{"formula": "ordered Mg0.5Cd0.25Zn0.25Se", "sg": "P-4m2", "case": "+2% biaxial (110) strain at constant perpendicular cell length", "xc": "r2SCAN meta-GGA", "static dielectric constant": 8.6}
{"formula": "wurtzite cadmium(II) selenide", "case": "(0001) plane strained biaxially by -0.5%", "xc": "PET-OMat-S (machine-learned potential)", "energy relative to the unstrained cell [meV/atom]": 0.378, "mean in-plane stress, positive in tension [GPa]": -0.406}
{"formula": "MgAu2Sn", "sg": "P4/mmm", "xc": "PBEsol+SOC", "volume [Å³/atom]": 18.8}
{"formula": "LuZrSbO6", "sg": "P312", "xc": "vdW-DF2", "electron effective mass [m_e]": 0.45}
{"formula": "ZnHgSe2", "sg": "Cm", "case": "-1% uniaxial strain along [001]", "xc": "HSE06 hybrid DFT", "theoretical band gap [eV]": 0.95}
{"formula": "K2TlPO4", "sg": "Imm2", "xc": "GW (G₀W₀@r²SCAN)", "theoretical smallest direct gap [eV]": 5.863}
{"formula": "Sc3CuRh2Ga3", "sg": "P-62m", "xc": "v2-sregTM", "density of states within about 0.2 eV of the Fermi level [states/eV per atom]": 0.619}
{"formula": "InGa2AlP4", "sg": "P3m1", "xc": "PET-MAD-S 1.6 (machine-learned potential)", "remark": "without LO-TO splitting", "highest zone-center phonon [cm-1]": 446}
{"formula": "Au2Cu3", "sg": "I4/mmm", "xc": "SevenNet-0 (machine-learned potential)", "lowest optical phonon at the zone centre (negative if imaginary) [cm⁻¹]": 64.68}
{"formula": "CaAgSCl", "sg": "R3m", "xc": "optPBE-vdW", "electron effective mass [m_e]": 0.36}
{"formula": "Cd3SnS3Te", "sg": "R3m", "xc": "PET-OMAD-S (machine-learned potential)", "remark": "without LO-TO splitting", "highest zone-center phonon [cm-1]": 268}
{"formula": "NbWAl", "sg": "Cmcm", "xc": "HSE06 hybrid DFT", "lowest optical phonon at the zone centre (negative if imaginary) [cm⁻¹]": 72.70}